Calculated properties

At the DFT (r2SCAN) level, a (110) film of Ta4Nb4Mo (about 14 Å thick (on the ordered crystal's own axes)) shows a DOS within ~0.2 eV of E_F of 1.180 states/eV per atom.
According to MACE-MPA-0 (machine-learned potential), Ga substituting for Sn in LiScPdSn (space group F-43m) (1 in 8) has an energy of substitution of 0.5 eV.
According to DFT-PBEsol, a film, in (100) orientation, of CaCuAl (~14 Å thick, indexed on the ordered crystal's axes, outermost Cu replaced by Ag) has a mean NN distance of 2.661 angstrom, a geometric thickness (center to center of the outermost atoms) of 13.66 angstrom and a first-neighbor distance from a substitutional site to the film's host atoms of 2.527 angstrom.
At the MS-PBEl level, an atomically thin sheet of Nb2TiSe6 (space group C2/m, No. 12) (1 monolayer) (remark: doubtful: it includes the strain energy of another functional's geometry) shows an E_f of -0.9 eV/atom.
At the DFT (r2SCAN) level, YMgZn11 (space group P1, No. 1) (distant pair) shows a DOS within ~0.4 eV of E_F of 0.223 states/eV per atom and a pair interaction energy E_int (negative values indicate attraction) of -0.027 eV.
At the hybrid DFT (HSE06) level, Pd3Ni2 (space group C2/c) shows a DOS within ~0.2 eV of E_F of 0.343 states/eV per atom, a DOS spin polarization near E_F of -42.45 % and a highest spin magnetic moment among all atomic sites of 1.488 μ_B.
At the PET-MAD-S 1.6 (machine-learned potential) level, the (100) surface of titanium(II) telluride (space group Pnma, No. 62) (10.1-Å-thick slab) shows a surface formation energy of 1.4 J/m2.
At the MS-PBEl level, a neutral Sr-on-Mg antisite in Sr2MgIn7 (space group P-4m2) (40-atom cell) shows a DOS within ~0.4 eV of E_F of 0.328 states/eV per atom.
According to DFT-PBEsol, a neutral Zr vacancy (site 2 of 2) in Hf3Zr4N7 (space group R3) (28-atom cell) has a DOS within ~0.4 eV of E_F of 0.246 states/eV per atom.
According to DFT (r2SCAN), the (11-20) surface of Ta2NbCN2 (space group P3m1, No. 156) (7.4-Å-thick slab) has a surface formation energy of 3.1 J/m2.
According to rev-vdW-DF2, ZrSn3Te8 (space group P2/m, No. 10) has an atomic volume of 32 A^3/atom.
According to DFT (LDA), BaSrSbI (space group R3m, No. 160) has an atomic volume of 39 A^3/atom.
At the DFT (LDA) level, the (11-20) surface of La2RuSi (space group R3m, No. 160) (10.4-Å-thick slab) shows a work function φ of 3.3 eV.
According to vdW-DF, Se on the Te site (site 3 of 3) in La6GeTe5 (space group C2/m, No. 12) (1-in-15 replacement) (remark: doubtful: it includes the strain energy of another functional's geometry) has an energy of substitution of -0.7 eV.
According to DFT (r2SCAN), a neutral Ga interstitial in Sr2Ag3GaAl4 (space group P-4m2) (30-atom cell) has a DOS within ~0.4 eV of E_F of 0.380 states/eV per atom.
According to DFT (LDA), the (11-20) surface of YH2Cl (space group P6/mmm, No. 191) (7.6-Å-thick slab) has an ionization potential (IP) of 5.3 eV.
At the HSEsol level, a film, in (110) orientation, of MnFe2PdNi2 (~7 Å thick, indexed on the ordered crystal's axes, outermost Mn replaced by Pt) shows a DOS within ~0.2 eV of E_F of 0.322 states/eV per atom, a DOS spin polarization near E_F of -42.09 % and a highest spin magnetic moment among all atomic sites of 3.947 μ_B.
According to rev-vdW-DF2, WMoS3Te (space group Pm, No. 6) has an E_f of -0.8 eV/atom.
According to DFT (r2SCAN), the (10-10) surface of MgCd2Se3 (space group P-3m1, No. 164) (13.7-Å-thick slab) has a theoretical band gap of 1.0 eV.
According to hybrid DFT (HSE06), In substituting for Ga in Y2Co4GaGe3 (space group P-4m2) (1 in 4) has a DOS within ~0.4 eV of E_F of 0.491 states/eV per atom.
At the DFT-PBEsol level, CaY3 (space group P63/mmc) shows a DOS within ~0.4 eV of E_F of 1.777 states/eV per atom.
According to r2SCAN+D4, a neutral Zn vacancy defect in CdZn3Se3Te (space group R3m, No. 160) (32-atom cell, chemical potentials of the pure elements) has a defect formation energy of 3.2 eV.
At the DFT (r2SCAN) level, Cd substituting for Ga in Ca3Cu4Ga4 (space group I-42m) (1 in 12) shows a unit-cell parameter a of 7.517 angstrom, a unit-cell parameter c of 7.481 angstrom, a doped-site bond distance d_avg, averaged over the 4 nearest neighbours of 2.647 angstrom and a relative change in mean atomic volume of 1.235 %.
According to DFT-PBEsol, a neutral Si-on-Pt antisite in Nb2PtSi2 (space group P4/mbm) (30-atom cell) has a DOS within ~0.4 eV of E_F of 0.546 states/eV per atom.
According to DFT-PBEsol, a neutral N vacancy (site 1 of 3) in Sr2LaNbN4 (space group Pmn21) (32-atom cell, from the pure elements) has a defect formation energy of 3.4 eV.
At the HISS level, the (110) surface of MoCu (space group P4/mmm) (9.1 Å film) shows a theoretical band gap of 0.0 eV.
According to HISS, the (001) surface of yttrium sesquiselenide (space group Fddd, No. 70) (12.1-Å-thick slab) has an ionization potential (IP) of 6.1 eV.
According to PET-OMat-S (machine-learned potential), Mg on the Ga site (site 1 of 2) in In2Ga3AlAs6 (space group P2, No. 3) (1-in-6 replacement) has an energy of substitution of 0.1 eV.
At the MVS level, Bi on the Sn site in orthorhombic strontium tin oxide (space group Pnma, No. 62) (1-in-8 replacement) shows a total spin magnetic moment of the cell of 0.928 μ_B and a highest spin magnetic moment among all atomic sites of 0.230 μ_B.
At the hybrid DFT (HSE06) level, neutral Pt on the Co site in Co2Pt (space group I4/mmm, No. 139) (cell size N_atoms = 27) (remark: doubtful: the cells may be in different spin or electronic states, so their differences needn't come from the stated change) shows a DOS within ~0.4 eV of E_F of 0.356 states/eV per atom, a DOS spin polarization near E_F of -27.71 %, a total spin magnetic moment of the cell of 38.21 μ_B and a highest spin magnetic moment among all atomic sites of 2.289 μ_B.
At the DFT (r2SCAN) level, a neutral Nb vacancy defect in ZrTiNbN3 (space group I4mm, No. 107) (cell size N_atoms = 30) shows a DOS within ~0.4 eV of E_F of 0.306 states/eV per atom.
According to r2SCAN+SOC, La2Zn3Al6 (space group P-62m, No. 189) has an E_f of -0.4 eV/atom.